First-principles data

CaAg3Ga2 in P6/mmm, silicon atom occupying a gallium lattice site, 1 of 12 replaced
functional: r2SCAN+D4
density of states within about 0.4 eV of the Fermi level: 0.374 states/eV per atom